{"compound": "Ca2CuAg3", "space_group": "Fmmm", "method": "r²SCAN", "shortest Cu–Ag bond length [Å]": 2.56, "shortest Ca–Ag bond length [Å]": 3.19}